Simulation summary

crystal, space group, functional, formation enthalpy [eV/atom]
Ru8Ag, I4/mmm, MACE-MPA-0 (machine-learned potential), 0.26